[PBEsol] the Mo vacancy on bcc Mo(321), ideal cut (remark: not checked against measurements): E^f with respect to bulk = 0.56 eV
[DD-PBE0] O interstitial in an amorphous In-Ga mixed oxide (In:Ga = 3:1 by moles of metal), at a site where it rests at charge 0 as a peroxide ion, with O bonded to In at 2.18 Å, In at 2.20 Å, In at 2.37 Å, and O bonded to Ga at 2.14 Å, In at 2.19 Å, Fermi level at the conduction band minimum, against ½O2 (remark: a learned potential made the glass; not checked against measurements, and a related check on crystals missed; a single hole may be bound too weakly; one site in one model): energy of formation for charge state -1 = 0.99 eV
[optB88-vdW//rev-vdW-DF2] CH3NCH2O adsorbed on Cu(111) (remark: the same calculation in rev-vdW-DF2 missed its lab check): ΔE_form (ref. CH4(g), NH3(g), H2O(g), H2(g)) = 2.63 eV
[optB88-vdW//rev-vdW-DF2] CH3CHCHC–NiSi(010) adsorption system (nickel/silicon surface termination, Miller indices in the b < a < c setting) (remark: the same calculation in rev-vdW-DF2 missed its lab check): E_f (vs. CH4(g), H2(g)) = 2.96 eV
[optB88-vdW//rev-vdW-DF2] Ni(CH2CCH2)* on Si-terminated NiSi2(111) (remark: the same calculation in rev-vdW-DF2 missed its lab check): formation energy referenced to solid Ni and gas-phase CH4 and H2 = 2.73 eV
[rev-vdW-DF2] CHC adsorbed on Ru/Si-terminated CsCl-type RuSi(110) (remark: this method missed its lab check): E_f (vs. CH4(g), H2(g)) = 3.24 eV
[HSE06] O vacancy in a-InGaZnO4 (quench rate 270 K/ps), mean over 5 sites with 1 In + 1 Ga + 1 Zn around the O site, Fermi level at the conduction band minimum, against ½O2 (remark: a learned potential made the glass; not checked against measurements): energy of formation for charge state +2 = 3.50 eV
[HSE06 (relaxed in HSE06)] H interstitial in 4:2:3 (In:Ga:Zn) amorphous In-Ga-Zn oxide, mean over sites, Fermi level at the conduction band minimum, against ½H2 (remark: a learned potential made the glass; not checked against measurements; some of its traps are shallow in r2SCAN, and may ionise in a larger cell): energy of formation for charge state -1 = 0.70 eV
[r2SCAN+rVV10//rev-vdW-DF2] CHC on Ru(10-15) (remark: the same calculation in rev-vdW-DF2 missed its lab check): E_f (vs. CH4(g), H2(g)) = 1.45 eV
[HSE06] interstitial O in amorphous In-Ga-Zn oxide (In:Ga:Zn = 4:1:1), at a site where it rests at charge 0 as a peroxide ion, with O bonded to Ga at 1.94 Å, Zn at 2.11 Å, In at 2.47 Å, and O bonded to In at 2.25 Å, In at 2.29 Å, Fermi level at the conduction band minimum, against ½O2 (remark: a learned potential made the glass; not checked against measurements, and a related check on crystals missed; a single hole may be bound too weakly; one site in one model): energy of formation for charge state -1 = 0.20 eV
[r2SCAN+rVV10//rev-vdW-DF2] Hf/N-terminated HfN(100) with adsorbed Hf(NH3)Br3 (remark: the same calculation in rev-vdW-DF2 missed its lab check; the program warned about an electronic state): formation energy w.r.t. Hf(s) + HBr(g) + NH3(g) + H2(g) = -8.79 eV
[HISS] O vacancy near the interface of monoclinic HfO2(001) on amorphous SiO2, 3.4 Å into the amorphous SiO2 from interface 1, at a site bonded to 2 Si, Fermi level at the VBM of monoclinic HfO2, against O2 molecules (remark: one site in one model; not checked against measurements): formation energy for a defect charge of +2 = 0.64 eV, formation energy for a defect charge of +1 = 3.85 eV, formation energy for a defect charge of 0 = 6.60 eV, formation energy for a defect charge of -1 = 13.30 eV, formation energy for a defect charge of -2 = 19.83 eV
[r2SCAN] interstitial F in amorphous In-Ga-Zn oxide (In:Ga:Zn = 1:3:6), at a site where it rests at charge -1 as a fluoride ion, with F bonded to Ga at 1.95 Å, Zn at 2.02 Å, Fermi level at the conduction band minimum, against ½F2 (remark: a learned potential made the glass; not checked against measurements; one site in one model): energy of formation for charge state -1 = -3.63 eV
[optB88-vdW//rev-vdW-DF2] Mo(NH3)Br2 adsorbed on Mo/N-terminated β-Mo2N(001) (remark: the same calculation in rev-vdW-DF2 missed its lab check; some starts fell apart, so it may be short-lived): formation energy w.r.t. Mo(s) + HBr(g) + NH3(g) + H2(g) = -4.33 eV
[r2SCAN] single H trapped at an O vacancy in amorphous In–Zn–O with an In:Zn cation ratio of 1:2, site average, EF at the conduction-band edge, referenced to ½O2 and ½H2 (remark: a learned potential made the glass; not checked against measurements; some of its traps are shallow in r2SCAN, and may ionise in a larger cell): energy of formation for charge state -1 = 4.87 eV
[r2SCAN+rVV10//rev-vdW-DF2] ring-C6 adsorbed on Rh(211), ring-C6: a ring of bare carbon atoms (remark: the same calculation in rev-vdW-DF2 missed its lab check; the slab's lower magnetic state isn't used): E_f (vs. CH4(g), H2(g)) = 11.15 eV